DFT results

Compound, Symmetry, System, Functional, Result
211 MAX phase V₂AlC, -, "oxygen substitutional on carbon, 1 in 8", DFT-LDA, density of states within about 0.4 eV of the Fermi energy 0.587 states/eV per atom
(100) RhGeO₄ surface, "Cmmm, #65", 12.6 Å film, DFT (r2SCAN), surface formation energy 1.12 J/m²